{"formula": "H-covered Si(110) surface", "case": "cell's unreacted Si-H bonds (9, held in place) around the step H* + H* → H2(g) (at two bonded surface atoms (Si-H and Ge-H)), 1.3 nm² surface cell", "xc": "PBEsol Born charges", "remark": "not checked against measurements; the product may have lower forms; rough, from few k-points", "total IR absorption intensity of these bonds' stretches in the step's product state (E-field along the surface normal) [km/mol]": 66}